First-principles data

At the DFT-PBEsol level, the (001) facet of As4 Ca3 In2 (Pnnm) (film thickness 4.3 Å) shows a mean NN distance of 2.690 Å, a distance between the top and bottom atomic planes of the slab of 3.232 Å and a minimum nearest-neighbour distance of 2.598 Å.
At the DFT-PBEsol level, the (100) facet of Ba1 Hf1 O6 Sr1 Ti1 (I-4) (film thickness 11.4 Å) shows a mean NN distance of 2.056 Å, a distance between the top and bottom atomic planes of the slab of 10.59 Å and a minimum nearest-neighbour distance of 1.759 Å.
According to DFT (LDA), the (110) facet of La1 Ni1 Si1 (I41md) (film thickness 7.3 Å) has a mean NN distance of 2.447 Å, a distance between the top and bottom atomic planes of the slab of 5.584 Å and a minimum nearest-neighbour distance of 2.213 Å.
At the DFT-PBEsol level, the (10-11) facet of Al2 Si2 Sr1 (P-3m1) (film thickness 9.7 Å) shows a mean NN distance of 2.597 Å, a distance between the top and bottom atomic planes of the slab of 7.557 Å and a minimum nearest-neighbour distance of 2.393 Å.